First-principles data

CoZn3S4 (I-42m, no. 121), temperature: 300 | r2SCAN | fractional four-phonon contribution to the inverse lifetime of heat-carrying phonons at 300 K from Boltzmann transport theory at the r2SCAN level 20.5 % | Λ_50 at 300 K (phonon BTE, r2SCAN) 406.2 nm
ZnCo (P4/mmm, no. 123) | r2SCAN (remark: the magnetic order is undecided) | net magnetization 0.7 μB/atom
BeTe(11-21) (P63mc, no. 186) | r2SCAN (remark: may be polar) | E_surf 0.6 J/m²
V2MgB6(0001) (P6/mmm, no. 191) | r2SCAN | E_surf 1.7 J/m²